MgAg8Sn2 (C2/m), (100) surface, 14.6 Å film by HSEsol → computed energy gap 0.00 eV
monoclinic S2Sc3Si (C2/m), Sc-site Ti (Ti_Sc) (site 1 of 2), 1 in every 15 substituted by DFT (PBEsol) → density of states within about 0.4 eV of the Fermi energy 0.365 states/eV per atom
chalcopyrite As2GeMg by DD-r²SCANH → computed largest gap near EF 1.623 eV, computed gap between the highest occupied and lowest unoccupied levels 1.623 eV
trigonal Ge3O11Pb5 (P3), Pb-site Sb (Sb_Pb) (site 7 of 9), 1 in every 15 substituted by r²SCAN+rVV10 → substitutional energy 1.92 eV
hexagonal BaGe4Pd6 (P-6m2) by r2SCAN meta-GGA → unit-cell parameter a 7.277 Å, unit-cell parameter c 4.153 Å
tetragonal Cu3Ni3Pd4Rh2 (I4/mmm) by DFT (PBEsol) (remark: doubtful) → magnetization M 0.33 μB per atom
La2AgCu3Al4 (P-4m2), neutral La-on-Al antisite (site 1 of 3), 30-atom cell, from the pure elements by r2SCAN meta-GGA → formation energy E_f 1.72 eV
tetragonal NbPd(110) slab (P4/mmm), t_film = 5.9 Å by r²SCAN+rVV10 → work function Φ 4.39 eV